First-principles data

We ran r²SCAN on TiCu7Al5 (Imm2) (remark: metallic, and in good metals electrons carry most of the heat) and found that its bulk over shear modulus is 1.73, its longitudinal sound speed is 6.40 km/s, its transverse sound speed is 3.66 km/s, its mean sound speed is 4.07 km/s, its Debye temperature is 512 K and its minimum lattice thermal conductivity is 1.4 W/(m K).